Simulation summary

Formula  Space group  Case  Functional  Electronic density of states near the Fermi level (within about 0.2 eV) [states/eV per atom]
BiTeSe3  P2_1/m  under an applied pressure of 2 GPa  DFT (LDA)  0.346